DFT results

compound, symmetry, case, functional, remark, result
LaFeCoB₂, "I4̄m2, tetragonal", "neutral B monovacancy, calculated in a cell of 25 atoms", r2SCAN+rVV10, -, density of states within about 0.4 eV of the Fermi level 0.568 states/eV per atom; spin polarisation near the Fermi level -24.66 %; net spin moment of the cell 5.301 μB; largest spin moment on one atom 2.305 μB
W₆Ag(101̄0), "R3̄, rhombohedral", d_slab = 3.4 Å, DFT-HSE06, -, calculated band gap 0.0 eV
PdNi4Cu4, I4/mmm, "(001) surface, 3.5 Å film", DFT-HSE06, doubtful, work function 4.4 eV
MnIrPt₂, "P4/mmm, tetragonal", "neutral Mn-on-Ir antisite defect, calculated in a cell of 32 atoms", HSE12s, -, density of states within about 0.4 eV of the Fermi level 0.520 states/eV per atom; spin polarisation near the Fermi level 1.50 %; largest spin moment on one atom 4.484 μB